Computed values

compound  symmetry  theory  remark  largest atomic moment [μB]  magnetisation [T]  lead of parallel spins over the best other order [meV per magnetic atom]
CaCu6HgW8O32  C2  r2SCAN+U  the magnetic order is undecided  0.75  0.04  -3